Calculated properties

crystal, symmetry, case, functional, remark, result, measured
gallium antimonide (GaSb), #123, -, DFT-PBE, -, electronic density of states near the Fermi level (within about 0.2 eV) 0.474 states/eV per atom; mean Fermi velocity ⟨vF⟩ 10.18 10⁵ m/s, -
MoAg, #65, -, DFT-r2SCAN, -, electronic density of states near the Fermi level (within about 0.2 eV) 0.640 states/eV per atom; mean Fermi velocity ⟨vF⟩ 6.106 10⁵ m/s, -
Mn2Sb2Te5, #164, under +4.5% shear between [1-100] and [0001], DFT (LDA), -, electronic density of states near the Fermi level (within about 0.2 eV) 0.170 states/eV per atom; spin polarization near the Fermi level 19.80 %; maximum local spin moment 4.616 μB, -
cubic perovskite neodymium aluminate, #221, -, DFT-PBEsol, not the ground state, electronic density of states near the Fermi level (within about 0.2 eV) 1.512 states/eV per atom; spin polarization near the Fermi level 100 %; maximum local spin moment 2.855 μB, -
TaNbCN, #8, +1.2% strain applied along the [100] axis, DFT-PBE, -, electronic density of states near the Fermi level (within about 0.2 eV) 0.532 states/eV per atom; mean Fermi velocity ⟨vF⟩ 3.311 10⁵ m/s; E(ε) − E(0) 2.060 meV/atom; uniaxial normal stress (compression negative) 4.965 GPa, -
ZrTa2Nb2N5, #139, -, DFT-r2SCAN, doubtful, electronic density of states near the Fermi level (within about 0.2 eV) 0.335 states/eV per atom, -
NbMoS4, #6, -, GFN1-xTB (tight binding), -, electronic density of states near the Fermi level (within about 0.2 eV) 0.786 states/eV per atom, -
RuCuAl6, #187, -, DFT (LDA), -, electronic density of states near the Fermi level (within about 0.2 eV) 0.371 states/eV per atom, -
MnNbAs2, P-3m1, -, DFT-PBEsol, -, electronic density of states near the Fermi level (within about 0.2 eV) 0.759 states/eV per atom; mean Fermi velocity ⟨vF⟩ 3.083 10⁵ m/s; spin polarization near the Fermi level -27.48 %; maximum local spin moment 3.047 μB, -
LaAlGe, I41md, -, DFT-r2SCAN, -, electronic density of states near the Fermi level (within about 0.2 eV) 0.192 states/eV per atom; VRH shear modulus G 50.94 GPa; E_Hill 124.8 GPa; elastic constant C11 109.5 GPa; elastic constant C12 52.34 GPa; elastic constant C13 48.93 GPa, -
MgAg2, Immm, "-2.25% uniaxial strain along [001], other dimensions held", DFT-r2SCAN, -, electronic density of states near the Fermi level (within about 0.2 eV) 0.278 states/eV per atom; mean Fermi velocity ⟨vF⟩ 13.06 10⁵ m/s; E(ε) − E(0) 3.856 meV/atom; uniaxial normal stress (compression negative) -3.236 GPa, -
InCuO, Cmme, -, r2SCAN+D3(BJ), doubtful, electronic density of states near the Fermi level (within about 0.2 eV) 0.107 states/eV per atom, -
FeNi2, #65, +1.5% isotropic strain within the (100) plane, DFT-PBE, -, electronic density of states near the Fermi level (within about 0.2 eV) 0.833 states/eV per atom; spin polarization near the Fermi level -61.99 %; maximum local spin moment 2.770 μB; E(ε) − E(0) 3.115 meV/atom; average in-plane stress (σxx + σyy)/2 (tensile > 0) 3.074 GPa, -
SnCu, R-3m, -, DFT-PBE, -, electronic density of states near the Fermi level (within about 0.2 eV) 0.376 states/eV per atom; mean Fermi velocity ⟨vF⟩ 11.94 10⁵ m/s, -
Ag5CuSn2, #25, +1.5% strain applied along the [100] axis, DFT-PBE, -, electronic density of states near the Fermi level (within about 0.2 eV) 0.294 states/eV per atom; E(ε) − E(0) 0.764 meV/atom; uniaxial normal stress (compression negative) 0.841 GPa, -
ordered Ga0.5Al0.5Sb, #8, "+2% biaxial strain in (001), no Poisson relaxation", AM05, -, electronic density of states near the Fermi level (within about 0.2 eV) 0.397 states/eV per atom; E(ε) − E(0) 8.129 meV/atom; average in-plane stress (σxx + σyy)/2 (tensile > 0) 2.557 GPa, -
Ga2BAs2Sb, #8, -, PW91, doubtful, electronic density of states near the Fermi level (within about 0.2 eV) 0.039 states/eV per atom, -
LiPdCu, #74, -, DFT-PBE, -, electronic density of states near the Fermi level (within about 0.2 eV) 0.343 states/eV per atom, -
CoAuSi2As2, #160, -, DFT-PBEsol, -, electronic density of states near the Fermi level (within about 0.2 eV) 0.587 states/eV per atom, -
diamond cubic tin, -, -, vdW-DF-cx, -, electronic density of states near the Fermi level (within about 0.2 eV) 0.071 states/eV per atom; VRH shear modulus G 20.88 GPa; E_Hill 53.55 GPa; elastic constant C11 60.38 GPa; elastic constant C12 31.42 GPa; elastic constant C44 26.68 GPa, "C11 69 GPa (gray tin, 300 K), C12 29 GPa (diamond), C44 36.2 GPa (semiconducting form); Sn (I41/amd): shear modulus 17.2 GPa; Sn (β, I41/amd): Young's modulus 49.9 GPa (293 K)"
beta-strontium disilicide, #141, "+2.4% [001] uniaxial strain, lateral dimensions fixed", MS2, -, electronic density of states near the Fermi level (within about 0.2 eV) 0.285 states/eV per atom, -
IrAuAg2, #25, -, DFT (LDA), -, electronic density of states near the Fermi level (within about 0.2 eV) 0.740 states/eV per atom, -
InGaNAs, #160, "+2% biaxial strain in (11-20), no Poisson relaxation", DFT (LDA), -, electronic density of states near the Fermi level (within about 0.2 eV) 0.319 states/eV per atom; average in-plane stress (σxx + σyy)/2 (tensile > 0) 3.579 GPa, -
ordered NiSi0.25Ge0.75, #6, "-2.25% biaxial strain in (010), no Poisson relaxation", DFT-PBEsol, -, electronic density of states near the Fermi level (within about 0.2 eV) 0.261 states/eV per atom; E(ε) − E(0) 14.66 meV/atom; average in-plane stress (σxx + σyy)/2 (tensile > 0) -8.350 GPa, -